Calculated properties

orthorhombic Au₂Pd₃V (space group Cmmm) | r²SCAN | DOS(EF) 0.53 per eV per atom
monoclinic CrCoCsF₆ (space group C2/m) | r²SCAN+U | mean Bader basin volume V_Bader of Cs 37.6 Å3 | mean Bader basin volume V_Bader of Co 9.1 Å3 | mean Bader basin volume V_Bader of Cr 7.4 Å3 | mean Bader basin volume V_Bader of F 14.3 Å3
rhombohedral BiSrO₃ (space group R3̄c) | r²SCAN | Bi 6s orbital occupancy per atom 1.4 | band center ε_6s − EF of occupied Bi states -9.13 eV | Bi 6p orbital occupancy per atom 1.2 | band center ε_6p − EF of occupied Bi states -5.20 eV | O 2p orbital occupancy per atom 5.1 | band center ε_2p − EF of occupied O states -3.37 eV
hexagonal Al₃NbTi₃ (space group P6₃/m) | r²SCAN | elastic constant C11 235 GPa | elastic constant C12 75.6 GPa | elastic constant C13 82.9 GPa | elastic constant C33 222 GPa | elastic constant C44 67.2 GPa
LaPd2Zn (space group Pnma) | r²SCAN | average interband ε₂ between 800 and 2500 nm 31
C16H28Cl2Pt (space group P-1) | r²SCAN+rVV10 | formation enthalpy -0.16 eV per atom
Cu3OsCl8 (space group C222) | HSE06 | theoretical min. direct gap 0.40 eV
Ca2ZnGa6 (space group C2/m) | r²SCAN | ρ × λ (worst axis) 19.0 ×10⁻¹⁶ Ω m²
trigonal Zn₁₀AgPt₆ (space group P3̄1m) | r²SCAN | formation enthalpy -0.43 eV per atom
trigonal CdMg₂Cs₃F₉ (space group P3̄m1) | r²SCAN shifted to the HSE06 gap | direct absorption edge (α = 1 μm⁻¹) 7.47 eV | theoretical offset of the absorption onset above the band gap 0.07 eV | direct absorption edge (α = 10 μm⁻¹) 7.94 eV | direct optical absorption coefficient α at λ = 589 nm 0.00 per μm | ideal solar cell efficiency for a 0.5 μm thick absorber with direct absorption only 0.0 %
rhombohedral PuK₂RbI₆ (space group R3) | r²SCAN+U | zz component of the Rb electric-field-gradient tensor in its principal axis system 0.78 ×10²¹ V/m² | EFG asymmetry parameter η at the Rb site 0.23 | Rb quadrupolar coupling magnitude 2.52 MHz | frequency of the uppermost Rb NQR line 1.27 MHz
trigonal Au₂Ag₃Y₄ (space group P3̄m1) | r²SCAN | N(EF) with SOC 0.70 per eV per atom
monoclinic Cu₂Pd₆Hf (space group C2/m) | r²SCAN | average volume per atom 14.7 Å^3/atom
hexagonal TiHfP₂ (space group P6̄m2) | r²SCAN | average volume per atom 16.7 Å^3/atom
orthorhombic CrBeCsTe₃ (space group Cmcm) | r²SCAN+rVV10 | N(EF) with SOC 0.13 per eV per atom
tetragonal SnGa₃Cu₄La₂ (space group P4̄m2) | r²SCAN | interband ε2 at 0.5 eV 61 | interband ε2 at 0.75 eV 38 | interband ε2 at 1 eV 27 | interband ε2 at 1.25 eV 22 | interband ε2 at 1.5 eV 21 | interband ε2 at 2 eV 16
rhombohedral In₄PtPd₃ (space group R3) | r²SCAN | Pd 4d orbital occupancy per atom 9.4 | band center ε_4d − EF of occupied Pd states -3.05 eV | Pt 5d orbital occupancy per atom 9.1 | band center ε_5d − EF of occupied Pt states -3.23 eV | In 5s orbital occupancy per atom 1.0 | band center ε_5s − EF of occupied In states -6.13 eV
La2MgAg4Al3 (space group P-4m2) | r²SCAN | magnetic moment at the La site 0.04 Bohr magnetons
monoclinic Li₆NClF₂ (space group C2/m) | r²SCAN | formation enthalpy -1.79 eV per atom
tetragonal AlGaZnTe₄ (space group I4̄) | r²SCAN+rVV10 | mean Bader basin volume V_Bader of Zn 17.1 Å3 | mean Bader basin volume V_Bader of Ga 17.9 Å3 | mean Bader basin volume V_Bader of Al 8.6 Å3 | mean Bader basin volume V_Bader of Te 42.0 Å3
monoclinic Al₂MnI₆Cl₂ (space group C2/m) | r²SCAN+U+rVV10 | mean Bader basin volume V_Bader of Mn 13.2 Å3 | mean Bader basin volume V_Bader of Al 6.1 Å3 | mean Bader basin volume V_Bader of I 50.9 Å3 | mean Bader basin volume V_Bader of Cl 34.4 Å3
tetragonal GaAu₄La₂Ge₃ (space group P4̄m2) | r²SCAN | interband ε2 at 3 eV 13 | interband ε2 at 5 eV 7.3
Sc2Mg2Cu3 (space group R-3m) | r²SCAN | formation enthalpy -0.14 eV per atom
EuBCO (Cu₃EuBa₂O₇), 151Eu Mössbauer spectrum | r²SCAN | Eu isomer shift relative to EuF₃ 0.9 mm/s